Simulation summary

## gas-phase reaction Ru(C2H5)Cp(CO)2 + SiH3OH → Ru(OSiH3)Cp(CO)2 + C2H6, second reactant: a molecular model of a lone silanol, in its smallest model; surface modeled: silica
r2SCAN-D4//ωB97X-D3(BJ) results
remark: not checked against measurements
enthalpy change of the reaction at 298 K: -6.6 kJ/mol

## adsorbed Br2 on hydroxylated anatase-TiO2(001), 4.7 terminal OH/nm², coverage 0.78 per nm², intact
r2SCAN+rVV10 results
remark: the real surface's reconstruction is left out
total Bader charge summed over the adsorbate atoms, net of nuclear charge: -0.06 e
change in vacuum level on adsorption: 0.22 eV

## interstitial H in non-crystalline Ga-Zn oxide of metal ratio Ga:Zn = 1:1, 162-atom sample no. 7
DD-PBE0 results
remark: a learned potential made the glass; not checked against measurements
conduction band minimum minus the (+1/-1) transition level from the lowest formation energy over sites in each charge state (only the hydride included for -1): 0.32 eV
energy of the conduction band minimum relative to the (+1/-1) transition level, between each charge state's most favourable site: 0.32 eV

## amorphous SiBCN with 8% H (modelled as Si28B24N54C8H10), reaction B-N + NH3 → B-NH2 + H-N of one molecule with one B-N bond, at one 1.46 Å bond picked for a low transition state, with the attacked B bonded to 1 N and 2 C, and the leaving N to 1 B and 2 Si at angles of 98° and 130° to the bond
r2SCAN+rVV10 results
remark: the glass is a bond-switching model; this glass's gap and easiest reactions may be those of defects
ΔE_ZPE (free gas + empty glass → pre-reactive complex): 0.18 eV

## the gas-phase reaction CoHCl → Co + HCl
transition-state theory on ωB97M-V//PBE0-D3(BJ) results
remark: not checked against measurements
base-10 logarithm of the high-pressure limiting rate constant (in s⁻¹) at 200 °C: -11.2
base-10 logarithm of the high-pressure limiting rate constant (in s⁻¹) at 300 °C: -6.9
base-10 logarithm of the high-pressure limiting rate constant (in s⁻¹) at 400 °C: -3.9

## In-Ga-Zn oxide (amorphous, 2:1:1 metal atomic ratio), Zn atom (neighbours O at 1.89, 2.11, 2.15 and 2.15 Å; H at 1.85 Å; nearest metal Ga at 2.89 Å; 1.85 Å from the defect) at an O vacancy holding two H (charge +2; as one H on metal and a hydroxyl; the missing O was bonded to 2 In and 2 Zn; nearest metals Zn at 1.9 Å, In at 2.2 Å, In at 2.2 Å, Zn at 2.6 Å and Zn at 3.5 Å)
HSE06 on r2SCAN geometries results
remark: such values missed their lab check; a learned potential made the glass; the sign means little, as η is near 1
⁶⁷Zn C_Q: -24.9 MHz
quadrupole asymmetry parameter η: 0.99

## In-Ga-Zn oxide (amorphous, 2:2:1 metal atomic ratio), Ga atom (bonded to 4 O; 2.42 Å from the defect) at interstitial H (charge +1; as a hydroxyl; nearest metals Ga at 2.4 Å, Ga at 2.4 Å, In at 2.9 Å, In at 3.1 Å and Ga at 3.1 Å)
HSE06 on r2SCAN geometries results
remark: such values missed their lab check; a learned potential made the glass
⁷¹Ga quadrupole coupling C_Q (eQV_zz/h): -23.0 MHz

## AlN (10-10) surface, otherwise clean, reaction H* + H* → H2(g) (recombinative desorption) at two top atoms that surface each other across a trough (Al-H and N-H), 1.23 nm² cell
r2SCAN+rVV10 results
E_ZPE(TS) − E_ZPE(initial state): -0.07 eV
difference in zero-point energy between the separated products and the reactant state (products minus reactant): -0.20 eV

## one Cu atom on free-standing graphene with a Stone-Wales defect
r2SCAN+rVV10 results
remark: not checked against measurements
barrier to cross the sheet from its landing position: 4.32 eV

## amorphous SiO2 surface bearing 4.1 OH groups per nm², reaction O-H* + HfCp2Me2 → O-Hf(C5H5)2Me* + CH4 (HfCp2Me2 = bis(cyclopentadienyl)dimethylhafnium), 1.45 nm² cell, gas at 10 Pa
transition-state theory on ωB97M-V//r2SCAN+rVV10 results
remark: r2SCAN+rVV10 missed its lab check on sticking probabilities; a lower path may exist; one patch of a glass that a learned potential made; the slab has a lower form
Arrhenius activation energy of the reaction from the adsorbed state at 250 °C: 0.56 eV
log10 of the rate constant from the adsorbed state in s⁻¹ at 250 °C: 7.1
log k_b (base 10, backward reaction, s⁻¹) at 250 °C: -9.1
log10 γ (γ = reaction probability per collision) at 250 °C: -0.2

## bare Mo(110), inhibitor layer of octylphosphonic acid (bound by OctPO3H2 → PC8H18O3* + ½ H2), 1.54 nm² cell
RPBE//r2SCAN+rVV10 results
remark: r2SCAN+rVV10 missed its lab check on layers' densities and losses
incremental reaction energy per molecule from 0 to 0.7 molecules per nm²: -0.95 eV
incremental reaction energy per molecule from 0.7 to 1.3 molecules per nm²: -0.84 eV
incremental reaction energy per molecule from 1.3 to 2 molecules per nm²: -0.49 eV
incremental reaction energy per molecule from 2 to 2.6 molecules per nm²: -1.00 eV
incremental reaction energy per molecule from 2.6 to 3.3 molecules per nm²: -1.49 eV
incremental reaction energy per molecule from 3.3 to 3.9 molecules per nm²: -0.43 eV

## RuO(dmpd) adsorbed on Ru(10-15), dmpd: 2,4-dimethylpentadienyl
RPBE//rev-vdW-DF2 results
remark: the same calculation in rev-vdW-DF2 missed its lab check
formation energy w.r.t. Ru(s) + CH4(g) + H2O(g) + H2(g): 6.58 eV

## gaseous IrOF4, name: tetrafluorooxoiridium
ωB97M-V//ωB97X-D3(BJ) results
remark: not checked against measurements; unsure, as CCSD(T) disagrees
vertical ionization energy: 12.14 eV

## amorphous InGaZnO with metal composition In:Ga:Zn = 10:1:1 in atomic ratio
G0W0 from r2SCAN results
remark: a learned potential made the glass; larger cells give narrower gaps
calculated E_g (incl. band tails): 2.29 eV

## a shorted capacitor of tetragonal (P4mm) KNbO3 (001) between TiC(001) electrodes, 16 cation planes thick, ending in NbO2 below and KO above, rock-salt TiC strained to fit the film, abrupt single-domain model, polarized away from the top interface, at the interface that the polarization points away from
r2SCAN+rVV10 results
remark: not checked against measurements; the electrode is strained by up to 8.1%
O(film)–Ti(electrode) contacts per unit interface area: 6.3 per nm²
shortest O(film)–Ti(electrode) distance: 1.86 Å
average O–Ti contact length (O in the film, Ti in the electrode): 1.86 Å
K(film)–Ti(electrode) contacts per unit interface area: 31.7 per nm²
shortest K(film)–Ti(electrode) distance: 3.13 Å
average K–Ti contact length (K in the film, Ti in the electrode): 3.40 Å

## In-Ga-Zn oxide (amorphous, 1:2:1 metal atomic ratio), Ga atom (with a share of the trapped electrons; neighbours O at 1.88, 1.88 and 1.89 Å; nearest metal In at 2.67 Å; 1.57 Å from the defect) at an O vacancy (charge 0; the missing O was bonded to 1 In, 2 Ga and 1 Zn; nearest metals Ga at 1.6 Å, In at 1.6 Å, Zn at 1.9 Å, Ga at 3.2 Å and Ga at 3.2 Å)
LAK ΔSCF on r2SCAN geometries results
remark: not checked against measurements; a learned potential made the glass; includes a lasting rearrangement of the glass
Ga 2p BE shift vs. mean Ga BE of the defect-free film: -0.43 eV